{"formula": "bare ruthenium(0001)", "case": "RuO4 adsorbed on a full inhibitor layer of butanoic acid (bound by nPrCOOH → C4H7O2* + ½ H2; 6.3 per nm²), less one molecule per cell,, surface cell area 1.57 nm²", "xc": "transition-state theory on r²SCAN+rVV10", "remark": "not checked against measurements; it binds more strongly between the inhibitors; the adsorbed precursor is ionized, so this holds only at about one per cell; with estimated vibrations", "Arrhenius parameter Ea of molecular desorption at 250 °C [eV]": 0.90, "log10(A_des / s⁻¹) for molecular desorption at 250 °C": 15.4, "log10 of the molecular desorption rate constant in s⁻¹ at 150 °C": 4.6, "log10 of the molecular desorption rate constant in s⁻¹ at 250 °C": 6.7, "log10 of the molecular desorption rate constant in s⁻¹ at 350 °C": 8.1}
{"formula": "amorphous HfO2 with 6.7 OH per nm²", "case": "tetrakis(ethylmethylamido)hafnium adsorbed, 1.19 nm² cell", "xc": "transition-state theory on optB88-vdW//r²SCAN+rVV10", "remark": "not checked against measurements; crowded by its periodic images; includes a rearrangement of the surface; one patch of a glass that a learned potential made", "Arrhenius parameter Ea of molecular desorption at 250 °C [eV]": 2.12, "log10 of the molecular desorption rate constant in s⁻¹ at 150 °C": -2.0, "log10 of the molecular desorption rate constant in s⁻¹ at 250 °C": 2.9, "log10 of the molecular desorption rate constant in s⁻¹ at 350 °C": 6.1, "log10 of the molecular desorption rate constant in s⁻¹ at 450 °C": 8.5}